Calculated properties

When YFeIr (Imma) is calculated with r²SCAN with spin-orbit coupling in second variation, the r2SCAN m_orb at the site with the largest local moment is 0.092 Bohr magnetons.
When the (001) surface plane of intermetallic MnCo (P4/nmm) is calculated with r²SCAN, the surface energy is 1.61 J m-2.
When MgB2O4 (magnesium metaborate) (C2/c) is calculated with G₀W₀@r²SCAN, before the exciton, the calculated fundamental gap from G0W0 without electron–hole interaction is 10.48 eV.
We ran r²SCAN+U on K2NaTiF6 (Immm) (remark: the magnetic order is undecided) and found that its largest local moment is 0.72 Bohr magnetons, its spontaneous magnetization is 0.08 T and its magnetic energy difference ΔE = E_other − EFM (lowest-energy other order) is 0.0 meV per magnetic atom.